First-principles data

| compound | symmetry | case | method | remark | surface energy [J/m²] |
|---|---|---|---|---|---|
| dhcp La(0001) surface | - | 15.2 Å slab | revPBE | doubtful: it includes the strain energy of another functional's geometry | 0.63 |
| Al3Ag | Pm-3m | (111) surface, 9.4 Å film | RPBE+D3 | doubtful: it includes the strain energy of another functional's geometry | 0.88 |